Calculated properties

GaSb (space group F-43m), Ga-site B at the 30° Sb-core Shockley partial, Burgers vector 1/6⟨112⟩, line along ⟨110⟩, glide plane (111), core structure: glide set, with its core atoms paired along the line, one defect per 17.3 Å of line by HSE06 on r²SCAN geometries (remark: the same calculation in r2SCAN missed its lab check in Si; an electronic state is unsure) → segregation energy to the dislocation with E_F at VBM + 0.1 eV, sign chosen so that positive means attraction 0.27 eV, segregation energy to the dislocation with E_F at VBM + 0.65 eV, sign chosen so that positive means attraction 0.27 eV
pristine Ru(0001), one impact of a neutral 25 eV Ar atom, normal incidence, impact parameters 1.49 Å and 1.54 Å to two topmost Ru atoms, T = 0 K, at maximum force on the projectile by r²SCAN (remark: not checked against measurements; one trajectory, not a mean) → system potential energy measured from that of the unperturbed target and the free projectile 16.02 eV
AlAs (space group F-43m), Al primary knock-on atom (PKA), E_recoil = 10.9 eV, single run, T = 0 K, N = 144 atoms, CN = 4 (As), PKA direction [-1 1 0.2], 43° off the PKA→As bond vector, impact parameter b = 0.6 Å to Al 4.0 Å ahead by r²SCAN molecular dynamics → potential energy increase ΔU with respect to the ideal lattice after 36.42 fs 5.25 eV, potential energy increase ΔU with respect to the ideal lattice after 55.71 fs 7.38 eV, potential energy increase ΔU with respect to the ideal lattice after 81.09 fs 8.00 eV, potential energy increase ΔU with respect to the ideal lattice after 120.01 fs 8.62 eV, potential energy increase ΔU with respect to the ideal lattice after 183.22 fs 7.96 eV, potential energy increase ΔU with respect to the ideal lattice after 270.87 fs 7.28 eV
GaAs(100) (2×2) with As-dimer termination, one H on each dimer, etch step *Ga + *AsH + HF(g) + HF(g) → *Ga-F + *AsH-H + HF(g) (HF splitting its H-F bond over Ga and AsH, with a second HF as the proton's relay), cell area 1.28 nm² by transition-state theory on rev-vdW-DF2//r²SCAN+rVV10 (remark: not checked against measurements) → lg(k/s⁻¹) at 25 °C, reactant already adsorbed -2.4, lg(k/s⁻¹) at 250 °C, reactant already adsorbed 3.8, lg(k/s⁻¹) at 600 °C, reactant already adsorbed 7.2